Computed values

Within HSE06 hybrid DFT, an interstitial H atom near the interface of In₀.₅Ga₀.₅As strained in-plane to InP(001) (depth 3.1 Å in In₀.₅Ga₀.₅As from interface 1, As-bonded (1) at charge +1, Ga-bonded (1) at charge -1) (remark: one site in one model; a metastable level; this method missed its lab check) is found to have an energy of the 0/-1 transition level relative to the valence-band edge of In₀.₅Ga₀.₅As of 0.39 eV, a CTL (0/-1) depth below the In₀.₅Ga₀.₅As CBM of 0.13 eV, an energy of the 0/-1 transition level relative to the valence-band edge of InP of 0.85 eV and a CTL (0/-1) depth below the InP CBM of 0.47 eV.
Within r2SCAN molecular dynamics, the recoil ejection of H2O from the surface of initially bare amorphous HfO₂, then with 7.5 HCl per nm² added (H₂O kicked as a whole along the outward surface normal, no covalent bonds to the surface, O 0.14 Å below the highest atom, 1.19 nm² cell, 0 K) (remark: not checked against measurements; may be off, as the trajectory didn't conserve energy well; a learned potential made the glass; the threshold for a recoil of one of its atoms alone could be quite different) is found to have a minimum recoil energy for ejection of 0.645 eV and a threshold recoil energy divided by the unrelaxed removal energy of 0.93.
Within r2SCAN on HSE06 geometries, a Ca-for-Al substitution neighboring a vacant N site (Ca_Al–Va_N) in wurtzite AlN (charge +1, spin 1/2, about Cs symmetry, nucleus: Al with 4 N at 1.85 to 1.91 Å, 2.94 Å from the atom with the most spin, mean of 2 alike) (remark: the isotropic part lacks core polarization) is found to have a ²⁷Al Fermi contact coupling A_iso of 10.4 MHz and a ²⁷Al anisotropic hyperfine constant b (A∥ = a + 2b) of 0.86 MHz.
Within ωB97M-V/SMD//B3LYP-D4, the wet-etch step cleaving the Si-H bond of Si(CH₃)₃-H (cluster model of H-rich SiC or SiCO) with HF₂⁻ in water (microsolvated by 3 additional H2O, c(etchant) = 1 mol/L, direct path without an adduct) (remark: this method missed its lab check) is found to have a ΔG‡ component at 25 °C from the electronic energy in vacuum of 24.3 kJ mol⁻¹, an implicit-solvent correction to the activation free energy at 25 °C of 29.5 kJ mol⁻¹, a ΔZPE‡ at 25 °C of -1.2 kJ mol⁻¹, a thermal enthalpy term in the activation free energy at 25 °C of 4.6 kJ mol⁻¹ and an activation entropy term −TΔS‡ at 25 °C of 39.0 kJ mol⁻¹.
Within HSE06 hybrid DFT, H in an interstitial position (Hᵢ) in monoclinic O₂Zr (P2₁/c) (Δμi = 0 for all elements, relative to the elemental phases) (remark: a lower state may be missing; not checked against measurements) is found to have a formation energy with the Fermi level at midgap of -0.14 eV.
Within r2SCAN meta-GGA, Zn-Hf co-doped h-BN-like GaN (16.7% Zn, 16.7% Hf of cation sites), constrained to be planar (in-plane lattice fixed to that of wurtzite (0001) at 0% biaxial strain, one Ga₃₂Zn₈Hf₈N₄₈ special quasirandom structure) (remark: not checked against measurements) is found to have a relative energy (wurtzite film = 0) of 371.6 meV per formula unit.
Within r2SCAN meta-GGA, an O atom (bonded to 3 Ga; 3.11 Å from the defect) at an O vacancy (charge 0; the missing O was bonded to 2 Ga; nearest metals Ga at 1.4 Å, Ga at 1.6 Å, Ga at 2.7 Å, Ga at 3.6 Å and Ga at 3.6 Å) in amorphous Ga₂O₃ (a-Ga₂O₃) (remark: such values missed their lab check; a learned potential made the glass) is found to have an oxygen-17 quadrupolar coupling C_Q of 5.65 MHz and an EFG asymmetry parameter η of 0.26.
a (111) SrTiO₃/BaZrO₃ perovskite SL (1/1 cation-plane stacking, zero stress, I4̄ symmetry) was studied in HSE06 on r2SCAN+rVV10 geometries (remark: not checked against measurements; its symmetry isn't settled), where its computed bandgap energy equals 4.05 eV.
An O atom (neighbours Ga at 1.83 Å (which has 4 O), In at 2.09 Å (6 O), In at 2.27 Å (6 O); 2.55 Å from the defect) at an O vacancy with one H 2.1 Å away (charge -1; as H on metal; the missing O was bonded to 1 In and 3 Zn; the metals nearest to the vacant site are Zn at 1.6 Å, Zn at 1.9 Å, In at 2.0 Å, Zn at 2.7 Å and Zn at 3.3 Å) in amorphous phase of In-Ga-Zn-O with 3:1:1 cation stoichiometry was studied in r2SCAN meta-GGA (remark: not checked against measurements; a learned potential made the glass; it may ionize in a larger cell; metals trap two of the electrons, and in HSE06 such forms are almost never as stable as charge +1; without the cell's charged background, about 0.2 eV higher per unit of positive charge; with the core hole its sign may differ), where its O 1s XPS binding energy shift (initial-state approximation) referenced to the mean of all O sites in the defect-free film equals -0.24 eV and its O 1s binding energy shift in the initial-state approximation, relative to the same atom without the defect equals -0.46 eV.
Within r2SCAN-D4//ωB97X-D3(BJ), the reactant complex (RC) of the protolysis BCl(OH)₂(g) + H₂O(g) → B(OH)₃(g) + HCl(g) (total electron spin 0) (remark: not checked against measurements) is found to have a H − H(separated reactants) at 298 K of -30.7 kJ mol⁻¹.
the gas-phase protolysis MoO2(acac)2 + HCOOH → MoO2(HCOO)(acac) + Hacac (Hacac: acetylacetone (enol), acac: acetylacetonate) was studied in ωB97M-V//ωB97X-D3(BJ) (remark: this method missed its lab check on transition metals' reaction enthalpies), where its reaction enthalpy ΔHr (298 K) equals 21.3 kJ mol⁻¹, its ΔrG(100 °C, 1 bar) equals 10.8 kJ mol⁻¹, its ΔrG(200 °C, 1 bar) equals 7.6 kJ mol⁻¹, its ΔrG(300 °C, 1 bar) equals 4.4 kJ mol⁻¹ and its ΔrG(400 °C, 1 bar) equals 1.2 kJ mol⁻¹.
the product complex of the gas-phase ligand exchange MoO2(acac)2 + BH3 → MoH(O)2(acac) + BH2OC(CH3)(CHC(CH3)(O)) (singlet; acac: acetylacetonate) was studied in ωB97X-D3(BJ), where its interatomic distance R(Mo-O) for the bond cleaved during the reaction equals 3.64 angstrom, its Mayer bond order of the Mo–O bond broken in the reaction equals 0.00, its interatomic distance R(B-H) for the bond cleaved during the reaction equals 3.51 angstrom, its Mayer bond order of the B–H bond broken in the reaction equals 0.00, its Mo–H distance (bond formed in the reaction) equals 1.70 angstrom and its Mayer bond order of the Mo–H bond formed in the reaction equals 0.94.
Within r2SCAN+rVV10 on rescaled r2SCAN geometries, B trapped at a vacancy of Mo in MoP (P-6m2) (remark: not checked against measurements) is found to have a log10 of the vacancy concentration per host atom required to trap 50% of the B at 100 °C of -12.2, a log10 of the vacancy concentration per host atom required to trap 50% of the B at 400 °C of -7.2 and a log10 of the vacancy concentration per host atom required to trap 50% of the B at 800 °C of -4.9.
Within rev-vdW-DF2, an ordered monolayer of the carboxylic acid C12H22O2 (R-COOH → RCOO* + H*, R = undec-10-enyl, H* on a surface anion) on bare GaN(101̄0) surface (surface density 4.06 molecules per nm², 2 in each cell) (remark: this kind of calculation missed its lab check) is found to have an adlayer thickness from the outermost atom of the uncoated surface to that of the adsorbates, disregarding hydrogen of 12.6 angstrom.
Within r2SCAN+rVV10, a surface Si atom (bonded to 3 Si, and to Al of the adsorbate; 1.0 Å below the adsorbate-free surface's top heavy atom; one of 2 alike) beside reacted AlMe3 (split into C2H6Al (on Si) and CH3 (on Si)) on bare Si(111), with adatoms and rest atoms (2×2) (coverage 0.65 per nm²) (remark: the real surface's full reconstruction is left out; other products may be lower) is found to have a min. Si-Si bond distance of 2.36 angstrom, a largest bonded Si–Si distance of 2.43 angstrom and a Si–Al bond length to the adsorbate of 2.60 angstrom.
An O atom (neighbours Ga at 1.83 Å (which has 4 O), Ga at 1.89 Å (4 O), Ga at 1.92 Å (4 O); 2.22 Å from the defect) at an O vacancy (charge +2; the missing O was bonded to 3 Ga; nearest metals Ga at 2.0 Å, Ga at 2.1 Å, Ga at 2.2 Å, Ga at 2.9 Å and Ga at 3.5 Å) in amorphous phase of In-Ga-Zn-O with 1:4:1 cation stoichiometry (1 eV broadening, energies calibrated against the measured ZnO peak) was studied in LAK with a full core hole on r2SCAN geometries (remark: such values missed their lab check; a learned potential made the glass; includes a lasting rearrangement of the glass), where its O K-edge onset energy (σ = 0.25 Mb) equals 532.69 eV, its intensity-weighted mean energy of the O K-edge absorption (528–548 eV) equals 538.99 eV, its photon energy of the 1st of 3 absorption maxima at the oxygen K edge equals 534.2 eV, its O K-edge absorption peak energy (2nd of 3 peaks) equals 540.4 eV and its O K-edge XANES peak position (peak 3 of 3) equals 543.8 eV.
Within DD-RSH-CAM, Ta in an interstitial position (Taᵢ) in zinc-blende SZn (remark: a lower state may be missing; spin-orbit coupling matters here, and is left out; less sure for a partly filled d or f shell; a charge may not be stable; an unsure finite-size correction; this method missed its lab check) is found to have a transition level ε(+5/+3) measured from the VBM of 0.26 eV and a transition level ε(+5/+3) measured down from the CBM of 3.83 eV.
Within r2SCAN+rVV10//rev-vdW-DF2, the reaction RhCl(CO)2* → RhCl(CO)* + CO* on Si-terminated MnP-type RhSi(011) (axes b < a < c) precovered with 3.8 N(CH3)2 per nm² (1.58 nm² cell) (remark: the same calculation in rev-vdW-DF2 missed its lab check on clean surfaces' barriers) is found to have a forward barrier Ea,fwd, referenced to the adsorbed reactant of 1.04 eV, a transition-state energy referenced to the vapour-phase reactant of -2.70 eV and a coverage-induced shift of the transition-state energy from its clean-surface value, both relative to the gas phase of 0.58 eV.
Within ωB97M-V/SMD//B3LYP-D4, Si–Ge bond cleavage in Si(GeH₃)(OH)₂-GeH₃ (a cluster model of SiGe) by HF in aqueous solution (2 extra explicit H2O, [etchant] = 1 M, associative pathway) (remark: this method missed its lab check; the change with temperature is unreliable; ωB97M-V's barriers for Ge and SiGe are far above those from measured etch rates) is found to have a Gibbs free energy of activation ΔG‡ at 80 °C for the greatest climb from the reactants or any previously reached minimum of 74.6 kJ mol⁻¹ and a decadic logarithm of the Eyring–Polanyi rate per bond in s⁻¹ at 80 °C with etchant at 1 mol dm⁻³ of 1.8.
Within RPBE//rev-vdW-DF2, the elementary step Mo(CH₂CHCHCH₂)₂* + * → Mo(CH₂CHCHCH₂)* + CH₂CHCHCH₂* on Mo(110) (remark: the barrier may be too low, as DFT didn't follow the whole path; the barrier may be far too high, as the path may not begin at the reactant's lowest pose) is found to have a forward barrier Ea,fwd, referenced to the adsorbed reactant of 0.75 eV.
Within RPBE//rev-vdW-DF2, the reaction Ru(Me-amd)2(CO)2* → Ru(Me-amd)2(CO)* + CO* on Ru(0001) precovered with 10.1 H per nm² (1.59 nm² cell, Me-amd: N,N'-dimethylacetamidinate) (remark: the search may have missed a lower arrangement of the layer; the reactant is unbound in this method, so this means little) is found to have a forward barrier Ea,fwd, referenced to the adsorbed reactant of 0.44 eV.
Within a mean-field microkinetic model on optB88-vdW//rev-vdW-DF2 (worse than guessing on published processes), thermal ALD of Ni on Ni(111) from Ni(Me-amd)2, then NH3, then H2 (doses: 10 Pa for 2 s then 100 Pa for 10 s then 100 Pa for 10 s, with 5 s purges, Me-amd: N,N'-dimethylacetamidinate) (remark: this model missed its lab check; the model has no sink for the precursor's carbon, so any that stays limits growth; no growth of Ni; that may be false, as this functional puts deposition too far uphill) is found to have a net number of Ni atoms deposited per unit area per cycle at 100 °C of 0.00 atoms/nm² and a net number of Ni atoms deposited per unit area per cycle at 200 °C of 0.00 atoms/nm².
Within r2SCAN meta-GGA, Al₃Nb (I4/mmm) is found to have a mean net atomic charge of Nb from Bader (QTAIM) analysis of -0.59 e and a mean net atomic charge of Al from Bader (QTAIM) analysis of 0.20 e.
A F-for-O substitution neighboring a vacant O site (F_O–Va_O) in hafnon (HfO₄Si) (charge -2, spin 1/2, about Cs symmetry, nucleus: O with 1 Si at 1.62 Å and 2 Hf at 2.11 to 2.25 Å, 3.91 Å from the atom with the most spin, mean of 2 alike) was studied in PBEsol on HSE06 geometries (remark: the sign means little, as η is near 1), where its quadrupolar coupling constant χ of oxygen-17 equals 2.35 MHz.